Calculated properties

At the rev-vdW-DF2 level, HCHO(ads) on the mixed Sc–Si termination of ScSi(010) (unit cell edges c < a < b) shows a change in zero-point energy upon adsorption of 0.03 eV, a net Bader charge of the adsorbate of -1.10 e, a Δφ on adsorption at 1.16 nm² per adsorbate of 0.63 eV and a maximum harmonic vibrational wavenumber of the adsorbate of 2673 cm-1.

At the rev-vdW-DF2 level, atomic Br adsorbed on Si/Ti-terminated C54-TiSi2(131) (axes a < b < c) shows a change in zero-point energy upon adsorption of 0.02 eV, a net Bader charge of the adsorbate of -0.55 e, a Δφ on adsorption at 1.11 nm² per adsorbate of 0.52 eV and a maximum harmonic vibrational wavenumber of the adsorbate of 186 cm-1.